compound  space group  system  functional  net moment [μB per atom]
MgMoNi2C  No. 123  on the lattice of MgFeNi2C  MVS  0.30
hexagonal Gd2O3  P-3m1  -1.2% biaxial strain in the (10-10) plane  r²SCAN  2.80
YMoGe  P4/nmm  -  HSE06  0.16
Co4In3Ge  No. 47  -  HSEsol  0.60